DFT results

orthorhombic ZnHg₂Mg₂Se₅ (space group #44) by r2SCAN-L -> direction-averaged hole mass mh (harmonic mean) 0.289 m₀
tetragonal Sn₂ZnNi₉ (space group #123) by DFT-r2SCAN -> DOS near EF (about ±0.4 eV) 0.726 states/eV per atom, spin polarization ratio near the Fermi energy -40.91 %, G_Hill 84.21 GPa, VRH Young's modulus 219.7 GPa, single-crystal elastic constant C11 263.6 GPa, single-crystal elastic constant C12 147.4 GPa
tetragonal W₇Ta (space group #123) by DFT (LDA) -> atomic volume 15.5 A^3/atom
hexagonal SnAl (space group #187) by DFT (LDA) -> heat of formation 0.12 eV atom⁻¹